crystal  symmetry  theory  result
Rb2Ge2O3  I213  r2SCAN shifted to the HSE06 gap  refractive index extrapolated to infinite wavelength 1.96; clamped-ion dielectric permittivity ε(∞) 3.85; refractive index at 589 nm 2.08; energy at which direct absorption first reaches 1 per micrometre 2.58 eV; calculated onset–gap separation (E_onset − E_gap) 0.03 eV; energy at which direct absorption first reaches 10 per micrometre 3.45 eV
C18H22N8O2S2  P-1  r2SCAN+rVV10 shifted to the HSE06 gap  refractive index extrapolated to infinite wavelength 1.81; clamped-ion dielectric permittivity ε(∞) 3.28; refractive index at 589 nm 1.86; birefringence Δn at long wavelengths 0.412; Δn(589 nm) 0.480; Abbe number V_d 21
PrZn2PN4  I-42m  r2SCAN shifted to the HSE06 gap  refractive index extrapolated to infinite wavelength 2.41; clamped-ion dielectric permittivity ε(∞) 5.79; refractive index at 589 nm 2.50; birefringence Δn at long wavelengths 0.104; Δn(589 nm) 0.117; Abbe number V_d 21
LiTlHg2S4  I-42m  r2SCAN+rVV10 shifted to the HSE06 gap  refractive index extrapolated to infinite wavelength 2.64; clamped-ion dielectric permittivity ε(∞) 6.96; refractive index at 589 nm 2.85; birefringence Δn at long wavelengths 0.010; Δn(589 nm) 0.046; energy at which direct absorption first reaches 1 per micrometre 1.36 eV
K2CN4O5  P21/c  r2SCAN shifted to the HSE06 gap  refractive index extrapolated to infinite wavelength 1.69; clamped-ion dielectric permittivity ε(∞) 2.85; refractive index at 589 nm 1.73; birefringence Δn at long wavelengths 0.318; Δn(589 nm) 0.369; Abbe number V_d 21
CsSrAsCl6  P312  r2SCAN+rVV10 shifted to the HSE06 gap  refractive index extrapolated to infinite wavelength 1.78; clamped-ion dielectric permittivity ε(∞) 3.17; refractive index at 589 nm 1.84; birefringence Δn at long wavelengths 0.008; Δn(589 nm) 0.010; Abbe number V_d 19
Cu2CdSiTe2S2  Fmm2  r2SCAN shifted to the HSE06 gap  refractive index extrapolated to infinite wavelength 2.84; clamped-ion dielectric permittivity ε(∞) 8.07; refractive index at 589 nm 3.11; birefringence Δn at long wavelengths 0.166; Δn(589 nm) 0.223; energy at which direct absorption first reaches 1 per micrometre 1.49 eV
Ti(TeO3)2  P21/c  r2SCAN shifted to the HSE06 gap  refractive index extrapolated to infinite wavelength 2.08; clamped-ion dielectric permittivity ε(∞) 4.33; refractive index at 589 nm 2.15; birefringence Δn at long wavelengths 0.120; Δn(589 nm) 0.134; Abbe number V_d 20
CdHCl3  P21/m  r2SCAN+rVV10 shifted to the HSE06 gap  refractive index extrapolated to infinite wavelength 1.78; clamped-ion dielectric permittivity ε(∞) 3.17; refractive index at 589 nm 1.81; birefringence Δn at long wavelengths 0.123; Δn(589 nm) 0.131; Abbe number V_d 39
C20H10Cl2N2  C2/c  r2SCAN+rVV10 shifted to the HSE06 gap  refractive index extrapolated to infinite wavelength 2.06; clamped-ion dielectric permittivity ε(∞) 4.23; refractive index at 589 nm 2.26; birefringence Δn at long wavelengths 0.866; Δn(589 nm) 1.179; energy at which direct absorption first reaches 1 per micrometre 2.40 eV
K3Ce2AcSe6  C2/m  r2SCAN+rVV10 shifted to the HSE06 gap  refractive index extrapolated to infinite wavelength 2.04; clamped-ion dielectric permittivity ε(∞) 4.16; refractive index at 589 nm 2.10; birefringence Δn at long wavelengths 0.096; Δn(589 nm) 0.111; Abbe number V_d 25
K2NaInP2  Ibam  r2SCAN+rVV10 shifted to the HSE06 gap  refractive index extrapolated to infinite wavelength 2.53; clamped-ion dielectric permittivity ε(∞) 6.40; refractive index at 589 nm 2.97; birefringence Δn at long wavelengths 0.145; Δn(589 nm) 0.225; energy at which direct absorption first reaches 1 per micrometre 2.04 eV